DFT results

formula, space group, system, method, remark, net magnetic moment [μB per atom], experimental value
ScCoPt2, P4/mmm, -, optB88-vdW, -, 0.38, -
Te4V, "P4/nbm, no. 125", "two-dimensional (2D) nanosheet, 1 layer", r2SCAN, -, 0.25, -
AgCo6Cu4Ni, "Cm, no. 8", -, HSE06, -, 1.10, -
CrAsTe, Pca21, "(100) surface, 6.3 Å film", HSE06, -, 1.00, -
Co, Fm-3m, -, PBEsol, -, 1.58, "saturation moment per atom 1.7 μB (fcc, bulk phase value)"
CCo4Ga2Mn2 (101) surface, "I4/mmm, no. 139", 4.2 Å film, PBEsol, -, 1.13, -
Co4NiPd, "Amm2, no. 38", -, r2SCAN, -, 1.38, -
Ge2Mn2Yb (100) surface, "I4/mmm, no. 139", 3.9 Å film, HSE06, -, 1.59, -
Co3Mn3Si2 (11-20) surface, "R3m, no. 160", 3.9 Å film, HSE03, -, 2.21, -
Heusler AlFe2Mn (110) surface, -, 4.0 Å film, vdW-DF-cx, not the ground state, 0.69, -
Al10GdLuNi4, "C2/m, no. 12", -, r2SCAN, -, 0.44, -
Co5Ni4Pt4 (100) surface, "I4/m, no. 87", 9.2 Å film, PBEsol, -, 1.07, -